DFT results

| Formula | Symmetry | Case | Method | Remark | Result |
|---|---|---|---|---|---|
| La2CeIn2 | Immm, no. 71 | - | PET-OMat-S (machine-learned potential) | doubtful: it relaxed to a cell whose proportions differ from the given one's by over 8% | formation energy per atom -0.34 eV per atom |
| Mg7InSn2 | I4/mmm | (100) surface, 4.8 Å film | DFT-HSE06 | doubtful: it includes the strain energy of another functional's geometry | E_surf 0.62 J/m^2 |
| La2Pd6B | R-3m, no. 166 | - | optPBE-vdW | - | computed band gap Eg 0.00 eV |
| dimolybdenum nitride | Pmmn, no. 59 | neutral molybdenum-site vacancy (14-fold site), 24-atom host supercell | PBEsol+DMFT | - | max. long-lived d moment (PM state) 0.140 μ_B; max. d-shell μ_inst 1.756 μ_B |
| W2C | P-31m | Ti substituting for W, 1 in 18 | r²SCAN+rVV10 | - | substitutional energy -2.04 eV |
| Y3AsS2 | Immm, no. 71 | neutral sulfur-site vacancy, 30-atom host supercell | DFT-r2SCAN | - | average outward movement of the atoms coordinating the defect site 0.032 Å; greatest distance moved by any host atom 0.049 Å |
| LiMgN | F-43m | (110) surface, 3.5 Å film | DFT-HSE06 | - | mean nearest-neighbor separation 2.039 Å; slab thickness between the outermost nuclei 3.922 Å; shortest interatomic distance d_min 2.016 Å |
| MgZrRh (001) surface | Pnma, no. 62 | film 8.2 angstroms in thickness | DFT (LDA) | doubtful: it includes the strain energy of another functional's geometry | E_surf 1.92 J/m^2 |
| Sn2PtSe6 | R-3, no. 148 | freestanding sheet, number of layers: 2 | HSEsol | - | electron affinity (EA) 4.66 eV |
| Sr2CaPbS4 | P2/m, no. 10 | - | DFT (LDA) | - | computed largest gap near EF 2.195 eV; computed energy gap between occupied and unoccupied states 2.195 eV |
| Mo10CuRhAl4 | I-42m, no. 121 | - | PET-OMAD-S (machine-learned potential) | - | formation energy per atom -0.13 eV per atom |
| ZrNbSb (001) surface | I4/mmm, no. 139 | film 14.9 angstroms in thickness | PET-OMAD-S (machine-learned potential) | - | E_surf 0.92 J/m^2 |
| Ta4GaTe2Se2S4 | Imm2, no. 44 | - | PET-MAD-S 1.6 (machine-learned potential) | - | Debye temperature derived from elastic moduli 181.3 K |
| Pd4Al (001) surface | P213, no. 198 | film 6.6 angstroms in thickness | DFT-PBEsol | - | E_vac − EF 4.79 eV |
| δ-tungsten mononitride | P-6m2, no. 187 | chromium substitutional on tungsten, 1 out of 18 | DFT-HSE06 | - | near-Fermi-level density of states (DOS, window half-width ≈ 0.4 eV) 0.337 states/eV per atom; degree of spin polarisation around EF 0.44 %; total spin moment per cell 4.156 μ_B; largest on-site spin moment 3.355 μ_B |
| Hf2Ti3C4 | C2/m, no. 12 | boron substitutional on carbon (next to 1 Hf and 5 Ti), 1 out of 12 | DFT-r2SCAN | - | cell length a 10.36 Å; cell parameter along the b axis 3.158 Å; unit-cell parameter c 7.713 Å; average distance from the dopant site to its 6 nearest neighbors 2.234 Å; atomic volume change ΔΩ/Ω0 0.909 % |
| Ca3MgTi4O12 | Pm | - | rigid-ion Morse (force field) | - | Voigt–Reuss–Hill shear modulus 100.4 GPa; VRH Young's modulus 254.4 GPa; maximum zone-centre phonon frequency ω_max of the modelled cell 856.7 1/cm; ν (Hill average) 0.267; longitudinal acoustic velocity (polycrystalline average) 8.901 km/s; shear sound speed (polycrystalline) 5.019 km/s |
| ordered GaSe0.5S0.5 | R3m, no. 160 | freestanding sheet, number of layers: 3 | HSE06@PBE | doubtful | ionization potential (IP) 6.31 eV |
| B20 PdAl (110) surface | - | film 3.4 angstroms in thickness | DFT-PBEsol | - | E_surf 1.84 J/m^2 |
| Y3Ni (100) surface | Pnma, no. 62 | film 10.2 angstroms in thickness | DFT-r2SCAN | doubtful: it includes the strain energy of another functional's geometry | E_surf 1.18 J/m^2 |
| aluminum orthoniobate | P2, no. 3 | tantalum substitutional on niobium (site 2 of 2), 16.7% Ta substitution | DFT-r2SCAN | - | cell length a 5.921 Å; cell parameter along the b axis 5.327 Å; unit-cell parameter c 9.630 Å; average distance from the dopant site to its 4 nearest neighbors 1.845 Å; atomic volume change ΔΩ/Ω0 -0.129 % |
| CrSnO4 (100) surface | I-4m2, no. 119 | film 3.8 angstroms in thickness | r²SCAN+rVV10 | - | ionization potential (IP) 6.55 eV |
| 1T-hafnium(IV) selenide | - | sulfur substitutional on selenium, 1 out of 18 | rVV10 | - | substitutional energy -0.62 eV |
| Ba3TaNbCrO9 | P3m1, no. 156 | - | DFT-r2SCAN | - | net magnetization 0.13 Bohr magnetons per atom |